Computed values

| Formula | Space group | Case | Functional | Vacuum work function [eV] |
|---|---|---|---|---|
| YNi4B | P6/mmm | (10-11) surface, ending in Y over Ni | DFT (r2SCAN) | 3.20 |
| LaYCu2Si2 | P-3m1 | (10-12) surface, ending in Si over Cu | DFT (r2SCAN) | 3.29 |
| MoAl₅ (0001) surface | P6₃22 | outermost layer 3 Al, subsurface MoAl₂ | DFT (r2SCAN) | 4.31 |
| TiNi₂Cu (010) surface | Pmmn | outermost layer 2 Ni, subsurface TiCu | DFT (r2SCAN) | 4.50 |
| Nb₂NiAl₃ (101̄1) surface | P6₃/mmc | outermost layer half a layer of Nb, subsurface 2 Al | DFT (r2SCAN) | 4.29 |
| BaPdGe₃ (101) surface | I4mm | outermost layer Ge, subsurface Pd | DFT (r2SCAN) | 4.69 |
| Y₃ScIn₁₂ (114) surface | P4/mmm | outermost layer Y₃ScIn₁₂, subsurface Y₃ScIn₁₂ | DFT (r2SCAN) | 4.05 |
| Tb₄Fe₃B₆ (110) surface | C2/m | outermost layer half a layer of B, subsurface Tb, Tb, 2 B and Fe | DFT (r2SCAN) | 2.52 |
| Y₂FeGa₈ (101) surface | P4/mmm | outermost layer Ga, subsurface Ga and Y | DFT (r2SCAN) | 4.10 |
| YCo₂Al₁₀ (001) surface | Cmcm | outermost layer half a layer of Al, subsurface YAl₄ | DFT (r2SCAN) | 4.04 |
| GdPd₂Si (010) surface | Pnma | outermost layer Pd, subsurface GdSi | DFT (r2SCAN) | 3.89 |
| C15 HfW₂ (110) surface | - | outermost layer HfW, subsurface W | DFT (r2SCAN) | 4.11 |
| Sn₃BiAs₄ (201) surface | Cmmm | outermost layer Sn₃BiAs₄, subsurface Sn₃BiAs₄ | r²SCAN+rVV10 | 4.55 |
| AuInCr₄S₈ (311) surface | F4̄3m | outermost layer half a layer of S, subsurface S, S and In | DFT (r2SCAN) | 4.90 |
| Na2Ti2Sb2O | I4/mmm | (001) surface, ending in Na over Sb | DFT (r2SCAN) | 2.57 |
| Mo₂Cu₃Ga₈ (100) surface | I4̄3d | outermost layer 4 Cu, subsurface Mo₂Cu | DFT (r2SCAN) | 4.01 |